Calculated properties

K2Ir2TeSe3 (#8) / optB88-vdW (remark: doubtful: it includes the strain energy of another functional's geometry) / alloy formation enthalpy from the R-3m parent compounds KIrTe2 and KIrSe2 15.67 meV atom⁻¹